Q: What does r2SCAN on HSE06 geometries give for a Zr dopant on an Al site (Zr_Al) in corundum (alumina) (charge 0, spin 1/2, about C1 symmetry, nucleus: Zr with 6 O at 1.99 to 2.19 Å, part of the defect and with the most spin) (remark: hardly checked against measurements for such a metal; the orbital term is left out, and may be large; the isotropic part lacks core polarization; in a test radical the isotropic part was over 25% off the all-electron value)?
A: The axial hyperfine parameter b of ⁹¹Zr (defined by A∥ = a + 2b) is 25.7 MHz.

Task: estimate the scalar-relativistic LDA result for an isolated neutral Sc–Nb atom pair (lowest-lying state found, measured from the free-atom dissociation limit) (remark: not checked against measurements).
Answer: interatomic potential at 0.6 Å 853.2 eV, interatomic potential at 0.7 Å 511.1 eV, interatomic potential at 0.8 Å 303.5 eV, interatomic potential at 0.9 Å 181.7 eV, interatomic potential at 1 Å 112.8 eV and interatomic potential at 1.1 Å 69.71 eV